Ag3 Ge1 La3 Si2 (P6̄2m, hexagonal)
functional: DFT-r2SCAN
calculated Eg: 0.00 eV

Ni1 Se2 (Pbca, orthorhombic)
functional: DFT-HSE06
calculated Eg: 0.00 eV